Compound & Case & Method & Sphere-integrated magnetic moment on the SiH fragment after 80.19 fs [Bohr magnetons] & Sphere-integrated magnetic moment on the SiH fragment after 102.65 fs [Bohr magnetons] & Sphere-integrated magnetic moment on the SiH fragment after 131.22 fs [Bohr magnetons] \\
\hline
Si(100)-(2×1), with one NH2 and one H on each dimer, and every NH2 on the same side of the row & recoil ejection of SiH from the surface, T = 0 K, supercell area 1.18 nm², one trajectory following a 9.659 eV outward normal recoil of the whole SiH species, with its Si atom 2.28 Å deeper than the topmost atom and 3 Si–Si bonds to the surface & r2SCAN molecular dynamics & 0.13 & 0.20 & 0.26 \\